r2SCAN meta-GGA run on cubic SiC (3C, F-43m) with 3.12% of the carbon atoms replaced by vanadium (1.5×10²¹ cm⁻³), neutral dopants in a periodic supercell, lattice constants fixed at the undoped r2SCAN values, 3m site symmetry, without SOC (remark: not checked against measurements; its carriers are neither clearly free nor bound; the valence band edge is ill-defined) finished: calculated mean energy of the minority-spin V d level in the gap (above the valence band edge) = 0.770 eV, calculated bottom of the minority-spin V d level in the gap (above the valence band edge) = 0.57 eV, calculated top of the minority-spin V d level in the gap (above the valence band edge) = 0.900 eV, filling of the minority-spin V d level in the gap = 100 %, share on V of the minority-spin V d level in the gap = 42 %